| compound | system | method | remark | site-averaged magnitude of C_Q for ¹¹⁵In coordinated to 5 O (5 sites) [MHz] |
|---|---|---|---|---|
| amorphous InGaZnO4 | metal with a share of the trapped electrons at an O vacancy holding one H (charge -1; with two electrons trapped on metals) | HSE06 on r2SCAN geometries | such values missed their lab check, which had only other elements; a learned potential made the glass; some sites may ionize in a larger cell; some sites aren't minima in HSE06; some sites include a lasting rearrangement of the glass; most sites are probably less stable than at charge +1 | 258 |